Calculated properties

a 3-atom W cluster on monolayer MoTe2, lowest form found, unreacted with the surface by rev-vdW-DF2 (remark: the same calculation in r2SCAN+rVV10 missed its lab check; the flat form isn't level) => formation energy per metal atom (reference: bulk metal) 4.28 eV, cohesive energy per atom of the adsorbed cluster, including its bonding to the surface, vs. free atoms (positive = bound) 4.45 eV
4-atom Mo cluster on hydroxylated α-Al2O3(0001), with 15.3 bridging OH per nm², minimum-energy configuration found, non-reacted with the surface by r2SCAN+rVV10 (remark: this method missed its lab check) => formation energy per metal atom (reference: bulk metal) 3.49 eV, cohesive energy per atom of the adsorbed cluster, including its bonding to the surface, vs. free atoms (positive = bound) 2.50 eV, reaction energy for dissociation into adsorbed fragments of 2 and 2 atoms 2.04 eV
a 5-atom W cluster on bare α-MoO3(010), lowest form found, unreacted with the surface by GGA-PBEsol (remark: the same calculation in r2SCAN+rVV10 missed its lab check; may include a change of the surface itself; an atom lies within the surface; a much lower form may have been missed; rests on an intact structure that is metastable against reacting with the surface) => formation energy per metal atom (reference: bulk metal) 1.39 eV, cohesive energy per atom of the adsorbed cluster, including its bonding to the surface, vs. free atoms (positive = bound) 7.75 eV, reaction energy for dissociation into adsorbed fragments of 3 and 2 atoms -0.50 eV
Cu_4 on clean Ge(100)-p(2×2) with buckled dimers, minimum-energy configuration found, non-reacted with the surface by rev-vdW-DF2 (remark: the same calculation in r2SCAN+rVV10 missed its lab check; may include a change of the surface itself; an atom lies within the surface; a cluster reacted with the surface in this method) => formation energy per metal atom (reference: bulk metal) 0.66 eV, cohesive energy per atom of the adsorbed cluster, including its bonding to the surface, vs. free atoms (positive = bound) 2.94 eV, reaction energy for dissociation into adsorbed fragments of 2 and 2 atoms -0.17 eV